Simulation summary

Compound; System; Method; Remark; Pair binding energy (C_O^{••••} + Ca_Ga′ ⇌ (C_O–Ca_Ga)^{•••}, > 0 is attractive) [eV]
beta-gallia; (C_O + Ca_Ga) complex; HSE06; "the host may rearrange around C_O–Ca_Ga(+3); C_O–Ca_Ga(+3) may not be converged"; 1.39